Crystal  Case  Theory  Remark  Result
adsorbate-free Ta(110) surface  ordered monolayer of the phosphonic acid C11H23O3P (R-PO(OH)2 → RPO3H* + ½ H2, R = undec-10-enyl)  rev-vdW-DF2  not checked against measurements; a small difference, which magnifies errors  reaction energy per additional molecule as coverage goes from 3.72 to 4.35 nm⁻² (negative if favourable) -3.4 eV; reaction energy per additional molecule as coverage goes from 4.35 to 5.21 nm⁻² (negative if favourable) -2.6 eV
adsorbate-free Re(0001) surface  ordered monolayer of the thiol C8H18S (R-SH → RS* + ½ H2, R = octyl)  optB88-vdW on rev-vdW-DF2 geometries  not checked against measurements; a small difference, which magnifies errors  reaction energy per additional molecule as coverage goes from 3.81 to 4.36 nm⁻² (negative if favourable) -2.0 eV; reaction energy per additional molecule as coverage goes from 4.36 to 5.08 nm⁻² (negative if favourable) -2.2 eV
unmodified RuAl (110) surface  ordered monolayer of the carboxylic acid C13H10O2 (R-COOH → RCOO* + ½ H2, R = biphenyl-4-yl)  rev-vdW-DF2  not checked against measurements; r2SCAN+rVV10's magnetism here may be an artefact; a small difference, which magnifies errors  reaction energy per additional molecule as coverage goes from 3.19 to 3.99 nm⁻² (negative if favourable) -2.4 eV
bare tetragonal SrTiO3(001), TiO2-ended  ordered monolayer of C6H6O (R-OH → RO* + H*, R = phenyl, H* on a surface anion)  r2SCAN+rVV10 on rev-vdW-DF2 geometries  not checked against measurements; a small difference, which magnifies errors  reaction energy per additional molecule as coverage goes from 2.20 to 3.30 nm⁻² (negative if favourable) -1.6 eV; reaction energy per additional molecule as coverage goes from 3.30 to 4.95 nm⁻² (negative if favourable) -1.6 eV
unmodified TiN (100) surface  ordered monolayer of the thiol C6HF5S (R-SH → RS* + ½ H2, R = pentafluorophenyl)  r2SCAN+rVV10 on rev-vdW-DF2 geometries  not checked against measurements; a small difference, which magnifies errors  reaction energy per additional molecule as coverage goes from 2.80 to 3.20 nm⁻² (negative if favourable) -1.5 eV; reaction energy per additional molecule as coverage goes from 3.20 to 3.74 nm⁻² (negative if favourable) -1.9 eV
adsorbate-free W(110) surface  ordered monolayer of the carboxylic acid C12H25NO2 (R-COOH → RCOO* + ½ H2, R = 11-aminoundecyl)  rev-vdW-DF2  not checked against measurements; a small difference, which magnifies errors; at one density or more, a carboxylate has bent over, and binds through its carbon too  reaction energy per additional molecule as coverage goes from 3.54 to 4.04 nm⁻² (negative if favourable) -2.3 eV; reaction energy per additional molecule as coverage goes from 4.04 to 4.72 nm⁻² (negative if favourable) -3.6 eV
adsorbate-free Ni(111) surface  ordered monolayer of the alcohol C4H10O (R-OH → RO* + ½ H2, R = butyl)  rev-vdW-DF2  not checked against measurements; a small difference, which magnifies errors  reaction energy per additional molecule as coverage goes from 3.85 to 4.81 nm⁻² (negative if favourable) -0.9 eV; reaction energy per additional molecule as coverage goes from 4.81 to 5.50 nm⁻² (negative if favourable) 0.2 eV
unmodified AlN (10-10) surface  ordered monolayer of the phosphonic acid C7H9O3P (R-PO(OH)2 → RPO3H* + H*, R = benzyl, H* on a surface anion)  optB88-vdW on rev-vdW-DF2 geometries  not checked against measurements; a small difference, which magnifies errors; at one density or more, protons moved, so the layer isn't quite the equation's product  reaction energy per additional molecule as coverage goes from 2.59 to 3.24 nm⁻² (negative if favourable) -7.0 eV
adsorbate-free Al(111) surface  ordered monolayer of the phosphonic acid C11H25O4P (R-PO(OH)2 → RPO3H* + ½ H2, R = 11-hydroxyundecyl)  r2SCAN+rVV10 on rev-vdW-DF2 geometries  not checked against measurements; a thicker slab binds a little more weakly; a small difference, which magnifies errors  reaction energy per additional molecule as coverage goes from 3.63 to 4.15 nm⁻² (negative if favourable) -3.5 eV; reaction energy per additional molecule as coverage goes from 4.15 to 4.84 nm⁻² (negative if favourable) -3.2 eV
adsorbate-free Cu(110) surface  ordered monolayer of the carboxylic acid C13H26O2 (R-COOH → RCOO* + ½ H2, R = dodecyl)  BEEF-vdW on rev-vdW-DF2 geometries  not checked against measurements; a thicker slab binds a little more weakly; a small difference, which magnifies errors  reaction energy per additional molecule as coverage goes from 3.72 to 4.46 nm⁻² (negative if favourable) -1.5 eV; reaction energy per additional molecule as coverage goes from 4.46 to 5.58 nm⁻² (negative if favourable) -0.2 eV
diamond(111), with one H on each top C atom  ordered monolayer of the alkyne C14H26 (C-H* + R-C≡CH → C-CH=CHR*, R = dodecyl)  r2SCAN+rVV10 on rev-vdW-DF2 geometries  not checked against measurements; a small difference, which magnifies errors  reaction energy per additional molecule as coverage goes from 3.65 to 4.56 nm⁻² (negative if favourable) -2.6 eV; reaction energy per additional molecule as coverage goes from 4.56 to 5.21 nm⁻² (negative if favourable) -2.0 eV
adsorbate-free Pd(111) surface  ordered monolayer of the carboxylic acid C7H6O2 (R-COOH → RCOO* + ½ H2, R = phenyl)  r2SCAN+rVV10 on rev-vdW-DF2 geometries  not checked against measurements; r2SCAN+rVV10's magnetism here may be an artefact; a small difference, which magnifies errors  reaction energy per additional molecule as coverage goes from 3.81 to 4.36 nm⁻² (negative if favourable) -0.8 eV
adsorbate-free Ir(111) surface  ordered monolayer of the carboxylic acid C12H24O2 (R-COOH → RCOO* + ½ H2, R = undecyl)  BEEF-vdW on rev-vdW-DF2 geometries  not checked against measurements; a thicker slab probably binds a little more strongly; a small difference, which magnifies errors  reaction energy per additional molecule as coverage goes from 3.93 to 4.49 nm⁻² (negative if favourable) -1.6 eV; reaction energy per additional molecule as coverage goes from 4.49 to 5.24 nm⁻² (negative if favourable) -1.4 eV
adsorbate-free Co(0001) surface  ordered monolayer of the phosphonic acid C10H6F17O3P (R-PO(OH)2 → RPO3* + H2, R = 1H,1H,2H,2H-perfluorodecyl)  optB88-vdW on rev-vdW-DF2 geometries  not checked against measurements; a small difference, which magnifies errors  reaction energy per additional molecule as coverage goes from 2.72 to 3.17 nm⁻² (negative if favourable) -3.0 eV; reaction energy per additional molecule as coverage goes from 3.17 to 3.81 nm⁻² (negative if favourable) -3.2 eV
clean rutile SnO2(110)  ordered monolayer of the phosphonic acid C12H27O3P (R-PO(OH)2 → RPO3H* + H*, R = dodecyl, H* on a surface anion)  rev-vdW-DF2  not checked against measurements; sensitive to the slab's thickness; a small difference, which magnifies errors; at one density or more, not every molecule is bonded to the surface; at one density or more, a proton has passed between the heads, so the equation gives their average form  reaction energy per additional molecule as coverage goes from 3.11 to 4.66 nm⁻² (negative if favourable) -2.0 eV
bare rutile TiO2(110)  ordered monolayer of the phosphonic acid C11H25O3P (R-PO(OH)2 → RPO3H* + H*, R = undecyl, H* on a surface anion)  BEEF-vdW on rev-vdW-DF2 geometries  not checked against measurements; sensitive to the slab's thickness; a small difference, which magnifies errors; at one density or more, protons moved, so the layer isn't quite the equation's product  reaction energy per additional molecule as coverage goes from 2.61 to 3.49 nm⁻² (negative if favourable) -1.8 eV
unmodified MgO (100) surface  ordered monolayer of the amine C4H11N (R-NH2 → RNH2*, R = butyl)  r2SCAN+rVV10 on rev-vdW-DF2 geometries  not checked against measurements; a small difference, which magnifies errors  reaction energy per additional molecule as coverage goes from 3.25 to 3.79 nm⁻² (negative if favourable) -0.3 eV; reaction energy per additional molecule as coverage goes from 3.79 to 4.55 nm⁻² (negative if favourable) -1.1 eV
uncovered β-Ga2O3 (010) surface  ordered monolayer of the phosphonic acid C12H27O3P (R-PO(OH)2 → RPO3H* + H*, R = dodecyl, H* on a surface anion)  BEEF-vdW on rev-vdW-DF2 geometries  not checked against measurements; the uncoated surface has a lower, rebuilt form; a small difference, which magnifies errors; at one density or more, protons moved, so the layer isn't quite the equation's product; at one density or more, includes a rearrangement of the surface  reaction energy per additional molecule as coverage goes from 1.46 to 2.91 nm⁻² (negative if favourable) -3.5 eV; reaction energy per additional molecule as coverage goes from 2.91 to 4.37 nm⁻² (negative if favourable) -2.4 eV
bare w-ZnO(10-10)  ordered monolayer of the carboxylic acid C7H5F9O2 (R-COOH → RCOO* + H*, R = 1H,1H,2H,2H-perfluorohexyl, H* on a surface anion)  optB88-vdW on rev-vdW-DF2 geometries  not checked against measurements; a small difference, which magnifies errors  reaction energy per additional molecule as coverage goes from 1.99 to 2.39 nm⁻² (negative if favourable) -2.1 eV; reaction energy per additional molecule as coverage goes from 2.39 to 2.98 nm⁻² (negative if favourable) -3.5 eV
adsorbate-free Mo(110) surface  ordered monolayer of the thiol C11H25NS (R-SH → RS* + ½ H2, R = 11-aminoundecyl)  optB88-vdW on rev-vdW-DF2 geometries  not checked against measurements; a small difference, which magnifies errors  reaction energy per additional molecule as coverage goes from 3.58 to 4.09 nm⁻² (negative if favourable) -3.4 eV; reaction energy per additional molecule as coverage goes from 4.09 to 4.77 nm⁻² (negative if favourable) -3.6 eV
adsorbate-free Pt(111) surface  ordered monolayer of the sulfonic acid C10H5F17O3S (R-SO3H → RSO3* + ½ H2, R = 1H,1H,2H,2H-perfluorodecyl)  optB88-vdW on rev-vdW-DF2 geometries  not checked against measurements; a small difference, which magnifies errors; at one density or more, includes a rearrangement of the surface  reaction energy per additional molecule as coverage goes from 3.00 to 3.75 nm⁻² (negative if favourable) -2.3 eV
clean monoclinic WO3(001)  ordered monolayer of the carboxylic acid C12H25NO2 (R-COOH → RCOO* + H*, R = 11-aminoundecyl, H* on a surface anion)  BEEF-vdW on rev-vdW-DF2 geometries  not checked against measurements; a small difference, which magnifies errors; at one density or more, protons moved, so the layer isn't quite the equation's product  reaction energy per additional molecule as coverage goes from 1.84 to 3.69 nm⁻² (negative if favourable) -1.8 eV
bare NiAl(110)  ordered monolayer of the phosphonic acid C11H25O4P (R-PO(OH)2 → RPO3H* + ½ H2, R = 11-hydroxyundecyl)  r2SCAN+rVV10 on rev-vdW-DF2 geometries  not checked against measurements; a small difference, which magnifies errors  reaction energy per additional molecule as coverage goes from 3.46 to 4.33 nm⁻² (negative if favourable) -3.9 eV